DFT results

DyRbSe4 in P4/nbm / r2SCAN+rVV10 / density: 5.66 g/cm³ / ΔE vs. competing phases: -12 meV atom⁻¹
HoGeSi in Cmcm, neutral Si vacancy, Si-rich / r2SCAN / E_f: 1.45 eV
Co5Al4Ge in P4/mmm / r2SCAN / B0: 183 GPa
Sn15ZnFe48 in Fmm2 / r2SCAN / maximum magnetic moment on an individual atom: 2.82 Bohr magnetons / saturation magnetization: 1.65 T / modulus of the electron spin polarization P(EF): 20 % / energy advantage of parallel spin alignment over the best alternative arrangement: 35 meV per magnetic atom
Nb2Ta3Ti in Cmmm, (010) surface plane / PBEsol / electron work function: 4.80 eV
Os4Co3 in R-3m / r2SCAN / density: 16.37 g/cm³ / ΔE vs. competing phases: 439 meV atom⁻¹ / atomization energy per atom: 6.23 eV atom⁻¹ / D(EF): 0.88 per eV per atom
α-Zr in P63/mmc, (11-21) surface / r2SCAN+rVV10 / surface energy σ: 2.05 J/m²; vs observed: Zr (α (hcp), P63/mmc): mean surface energy = 1.9 J/m²
Al7Cu2Y3 in R-3m, (0001) surface plane / r2SCAN / surface energy σ: 1.54 J/m²
Ti2Pb3O7 in Cmc21 / HSE06 / theoretical minimum vertical gap between the valence and conduction bands: 3.49 eV
Cu7Rh in Fm-3m, face: (1 0 0) / a learned potential, on slabs that it relaxed and DFT didn't / ⟨γ⟩_Wulff (MLIP-relaxed slabs, not DFT-relaxed): 2.00 J/m² / area fraction of the dominant facet family in the Wulff shape (MLIP-relaxed slabs, no DFT relaxation): 48 % / equilibrium morphology flatness from MLFF-optimised slabs without DFT re-optimisation: 1 / elongation of the Wulff construction from slabs optimized with a machine learning interatomic potential but not with DFT: 1 / sphericity of the equilibrium crystal shape from slabs relaxed with a machine-learning potential rather than DFT: 0.96 / A({100})/A_total in the Wulff construction (slabs relaxed by MLIP only, not DFT): 20.9 %
CdSb2 in P-3m1 / r2SCAN+rVV10 / theoretical band-gap energy: 0.00 eV
Zr3TiN4 in Pm-3m / r2SCAN / V/N: 11.5 Å³ per atom
gugiaite (BeCa2Si2O7) / r2SCAN, of the electrons alone, at long wavelengths / birefringence Δn: 0.013 / refractive index n: 1.689; vs observed: refractive index = 1.664 (gugiaite, at 589 nm, single value)
Mo7Ti in P4/mmm / r2SCAN / average vacancy-set energy: 3.56 eV
Zr15PoO32 in P1 / r2SCAN / E_f: -3.57 eV atom⁻¹
GdRb3Br6 in C2, (001) surface plane / r2SCAN+rVV10 / surface energy σ: 0.14 J/m²
CdAg2GeS4 in Pc / r2SCAN / V/N: 23.1 Å³ per atom
GeSi2Se6 in C2/c / HSE06 / theoretical minimum vertical gap between the valence and conduction bands: 2.08 eV
Sr5As2P6 in C2/m, (10-1) surface / the study of adsorption in HSE06+D4 (starting from r2SCAN+rVV10's structures) / adsorption energy of oxygen from HSE06 with the D4 dispersion correction: -0.32 eV
V3ZnO7 in Pnma / r2SCAN+U / B0: 81 GPa
Na2C2O4 in P21/c / r2SCAN+rVV10 (on a learned potential's structures, which DFT didn't relax again where its forces were small, with any size correction from that potential's own relaxations) / migration energy Em of Cu_i along the easiest route: 0.497 eV
CdCu2GeSe3S in Cm, (010) surface plane / RPBE / C adsorption energy (RPBE): 4.00 eV
SrSiO3 in P-1 / HSE06 / theoretical minimum vertical gap between the valence and conduction bands: 6.26 eV
KSbO3 in Fd-3m / r2SCAN+rVV10 / net spin moment: 0.00 Bohr magnetons per atom